Simulation summary

crystal  symmetry  experimental value  method  result
2H-silver  -  Ag (phase not stated): band gap 0 eV (a metal, no gap)  HISS  computed energy gap 0.00 eV
dichromium phosphide  Fm-3m  -  PBEsol  a 5.385 Å; density 5.741 g/cm3; nearest-neighbor distance averaged over all atoms 2.332 Å; mean interatomic distance between phosphorus and its 8 nearest neighbouring atoms 2.332 Å